r²SCAN+rVV10 predicts that Zn5 cluster adsorbed on clean TiC(100) (most stable three-dimensional or standing geometry) has a shortest Zn-Zn distance within the cluster of 2.41 Å, a shortest distance to a surface C atom of 1.99 Å, a net Bader charge on the cluster of 0.73 e, a net Hirshfeld spin moment on the cluster of 0.6 μB and an adhesion energy against the free cluster frozen in this shape (positive if bound) of 5.70 eV.
r²SCAN+rVV10 predicts that a 3-atom Zn cluster on bare wurtzite ZnO(10-10) (lowest flat-lying form) (remark: the flat form isn't level) has a shortest Zn-Zn distance within the cluster of 2.50 Å, a shortest distance to a surface O atom of 1.94 Å, a net Bader charge on the cluster of 0.77 e, a net Hirshfeld spin moment on the cluster of 0.0 μB and an adhesion energy against the free cluster frozen in this shape (positive if bound) of 2.99 eV.